DFT (LDA) gives Tl2TeI6 (space group P21/c) an E_form of -0.33 eV per atom.